α-quartz SiO2 (P3221), Ge on Si's site next to interstitial H, charge -1, C1 symmetry, local vibrational mode: the highest of 2, mainly a stretch of O-H by RPBE at r2SCAN's lattice (remark: the structure may be metastable in r2SCAN; rough, as the stretch pulls hard on its neighbours) -> wave number within the harmonic approximation 3216 cm^-1
hydrogen-terminated silicon (110) with one hydrogen atom on every surface atom, band of the bend of SiH bonded to three Si (2 modes per cell) at the reacting site before the step Si-H* + HfCl4 → Si-HfCl3* + HCl, slab model with a cell area of 1.3 nm² by rev-vdW-DF2 -> harmonic vibrational frequency (intensity-weighted average) 607 cm^-1